First-principles data

Within HISS, O_{F} (site 1 of 4) in Au3 F8 (space group P2₁/c, No. 14) (3.12% O) is found to have a density of states within about 0.4 eV of the Fermi level of 0.192 states/eV per atom. L12 TiPd₃ was studied in r2SCAN+rVV10, where its density of states within about 0.4 eV of the Fermi level equals 0.763 states/eV per atom. Within DFT (PBEsol), Ag substituting for Rh (next to 12 Rh) in Ru7Rh5 (space group P-6m2) (6.67% Ag) is found to have a density of states within about 0.4 eV of the Fermi level of 1.039 states/eV per atom. The (11-20) surface of Zr2N2Te (space group P63/mmc) (7.3 Å film) was studied in DFT (PBEsol), where its electron affinity equals 4.37 eV.